DFT (r2SCAN) predicts that Ir2B [R-3m] (no spin) has an energy of formation of -0.17 eV per atom.
DFT (r2SCAN) predicts that SrCd2Ga2(110) [I4/mmm] has a surface energy of 0.90 J/m².
r²SCAN+rVV10 predicts that tetragonal AlGaAs2 (112) [zincblende (110)] on a hexagonal MoS2 (0001) substrate has a work of separation of 0.258 J/m², a shortest distance across of 3.43 Å and an interface dipole of -0.115 eV.
a dielectric-dependent hybrid + spin-orbit coupling predicts that the junction between β-Ga1.75In0.25O3 and β-Al0.75In0.5Ga0.75O3, coherently strained to (−201)-oriented β-Al0.75In0.5Ga0.75O3 (remark: this method failed a lab check: barrier for holes) has a hole barrier from the first layer into the second of -0.112 eV.
r²SCAN+rVV10 gives cubic ScPt3 (100) on a tetragonal AgIn5Se8 (001) substrate (remark: this method failed a lab check: work of separation) a work of separation of 1.72 J/m².
r²SCAN+rVV10 predicts that Fm-3m Ir(111) on Fm-3m CaO(100) (remark: this method failed a lab check: work of separation) has a work of separation of 1.10 J/m².
DFT (r2SCAN) predicts that the (011) surface of UMn6Ge6 [Immm] has a work function of 4.53 eV.
r²SCAN+rVV10 with HSE06 band edges predicts that a bilayer with SrFI on top of HgI2 (remark: this method failed a lab check: barrier for holes) has a hole barrier from the lower sheet into the upper of 0.738 eV.